r2SCAN+U run on 2H-AgFeO2 in P63/mmc finished: bulk modulus = 149 GPa
DFT (PBEsol) run on NiSn2 in #225 finished: volume = 20 Å³ per atom
r2SCAN meta-GGA run on TbFe2Ge2(001) surface in #139 finished: work function = 3.0 eV
r2SCAN meta-GGA run on Sc5Si3 in #193 finished: width of the hyperbolic range of photon energy = 0.00 eV, chroma C* = 5, lightness L* = 77, redness a* = -2, yellowness b* = 5, least plasma energy over polarisations = 1.79 eV
r2SCAN meta-GGA run on β-lithium gallium oxide finished: density = 4.21 g/cm³, energy above competing phases = -87 meV/atom, cohesive energy = 4.74 eV/atom [experiment: density = 4.17 g/cm³ (orthorhombic, single crystal)]
HSE06 hybrid DFT run on Ga2GeO5 in #58 finished: theoretical band gap = 4.5 eV
r2SCAN meta-GGA run on Ag5AuCd4 in P-1 finished: energy of formation = -0.1 eV per atom
r2SCAN meta-GGA run on PdGeS in Pca21, (010) surface finished: surface energy = 0.6 J/m²
phonons alone in r2SCAN, at 300 K run on Zr4BN3 in #221 finished: mean free path of electrons at 300 K in r2SCAN = 6.2 nm
r2SCAN+rVV10 run on Zr2GeTe(01-15) surface in #160 finished: surface energy = 1.2 J/m²
r2SCAN meta-GGA run on ZrPd8In7(110) surface in #221 finished: surface energy = 1.0 J/m²
r2SCAN meta-GGA run on MgSn2Bi2 in #36 finished: shear modulus = 11 GPa, Young's modulus = 29 GPa